Crystal	Space group	Method	Intrinsic (phonon-limited) resistivity along the easy transport direction at 300 K [μΩ cm]	Electrical resistivity anisotropy ratio (max/min)	Resistivity due to phonon scattering at 77 K, calculated with Ziman's formula [μΩ cm]	Phonon-limited TCR at 300 K [% per K]	Electron mean free time in the Drude model at 300 K [fs]	Drude plasma frequency ωp from PBEsol [eV]
magnesium cobalt boride MgCoB₄	Pbam	DFT-PBEsol	22.90	1.90	0.94	0.560	33.4	2.21